Computed values

Compound & Symmetry & System & Functional & Remark & Result & observed \\
\hline
AsSbSTe2 & R3m & Se incorporated on the S sublattice (Se_S), 1 in 7 & GGA-PBEsol & doubtful & unit-cell edge length c 28.45 Å & - \\
Ca2PtZn & Amm2 & (010) slab, 6.3 Å film & PET-OMat-S (machine-learned potential) & - & surface energy 0.67 J m⁻² & - \\
ordered AlSe0.5S0.5 & - & As incorporated on the S sublattice (As_S) in a sheet, 1 in 8 & DFT-LDA & - & net magnetic moment of the simulation cell (spin only) 1 μB; maximum local spin moment 0.515 μB & - \\
Li2AgPb & F-43m & (110) surface, 9.4 Å film & GGA-PBE & - & average DOS within approximately ±0.2 eV of the Fermi level 0.385 states/eV per atom & - \\
SnGe2S3Se3 & P31m & two-dimensional structure, 2 layers & HSE06@PBE & doubtful & VBM depth below vacuum 6.04 eV & - \\
VWSi4 & Cmmm & - & r2SCAN meta-GGA & - & E_f -0.35 eV per atom & - \\
beta-Ge3N4 & P63/m & - & GGA-PBEsol & - & lattice parameter a 8.057 Å; unit-cell edge length c 3.084 Å; crystallographic density D_x 5.247 g/cc; mean nearest-neighbour distance 1.837 Å; minimum interatomic distance 1.835 Å & a = 8.032, c = 3.078 Å (β); Ge3N4 (phase not stated): density 5.2 g/cm³ \\
gamma-InSe & - & two-dimensional structure, 2 layers & PBE+D3(BJ) & - & cleavage energy E_cl 0.31 J m⁻² & - \\